Calculations on SrBiCuS$_{3}$ [Cmcm] with MACE-MPA-0 (machine-learned potential) (remark: without LO-TO splitting) yield a maximum zone-center phonon frequency (no LO-TO splitting) of 280 cm^-1.

Calculations on SrPbRu2O6 [Fm-3m] with PET-OMat-S (machine-learned potential) (remark: without LO-TO splitting) yield a maximum zone-center phonon frequency (no LO-TO splitting) of 657 cm^-1.

Calculations on Sc$_{4}$GaN$_{5}$ [C2/m] with PET-MAD-S 1.6+D3(BJ) (machine-learned potential) (remark: without LO-TO splitting) yield a maximum zone-center phonon frequency (no LO-TO splitting) of 642 cm^-1.

Calculations on La$_{2}$PN [P4/mmm] with GGA-PBE (remark: without LO-TO splitting) yield a maximum zone-center phonon frequency (no LO-TO splitting) of 260 cm^-1.

With PET-OMat-S (machine-learned potential), we obtain for theta-CuGa$_{2}$ (+4.5% biaxial strain in the (001) plane, other dimensions held) (remark: without LO-TO splitting) a maximum zone-center phonon frequency (no LO-TO splitting) of 195 cm^-1.

Calculations on Heusler VMn$_{2}$Al [Fm-3m] with MACE-MPA-0 (machine-learned potential) (remark: without LO-TO splitting) yield a maximum zone-center phonon frequency (no LO-TO splitting) of 337 cm^-1.

Calculations on BaSrHfPbO6 [F-43m] with r²SCAN (remark: without LO-TO splitting) yield a maximum zone-center phonon frequency (no LO-TO splitting) of 787 cm^-1.

With GGA-PBE, we obtain for L10 NiZn [P4/mmm] (-2.4% biaxial strain in the (001) plane, other dimensions held) (remark: without LO-TO splitting) a maximum zone-center phonon frequency (no LO-TO splitting) of 275 cm^-1.

Calculations on pyrite-type magnesium ditelluride (+1.5% biaxial strain in the (111) plane) with GGA-PBEsol (remark: without LO-TO splitting) yield a maximum zone-center phonon frequency (no LO-TO splitting) of 221 cm^-1.

With MACE-MPA-0 (machine-learned potential), we obtain for YLaAl$_{2}$O$_{6}$ [P-3m1] (remark: without LO-TO splitting) a maximum zone-center phonon frequency (no LO-TO splitting) of 840 cm^-1.

Calculations on KBa$_{3}$Ru$_{2}$O$_{9}$ [P6$_{3}$/mmc] with MACE-MPA-0 (machine-learned potential) (remark: without LO-TO splitting) yield a maximum zone-center phonon frequency (no LO-TO splitting) of 740 cm^-1.

With r²SCAN, we obtain for Mg$_{2}$SSe [P4/mmm] (-0.75% uniaxial strain along [110]) (remark: without LO-TO splitting) a maximum zone-center phonon frequency (no LO-TO splitting) of 258 cm^-1.

With GGA-PBEsol, we obtain for TiAgAl [P3m1] (remark: without LO-TO splitting) a maximum zone-center phonon frequency (no LO-TO splitting) of 294 cm^-1.

Calculations on rocksalt zirconium nitride [Fm-3m] with r²SCAN (remark: without LO-TO splitting) yield a maximum zone-center phonon frequency (no LO-TO splitting) of 489 cm^-1.

Calculations on GaAl$_{2}$N$_{3}$ [Immm] (-0.8% uniaxial strain along [100]) with GGA-PBEsol (remark: without LO-TO splitting) yield a maximum zone-center phonon frequency (no LO-TO splitting) of 653 cm^-1.

With LDA, we obtain for Ag$_{2}$CuSn [P3m1] (remark: without LO-TO splitting) a maximum zone-center phonon frequency (no LO-TO splitting) of 213 cm^-1.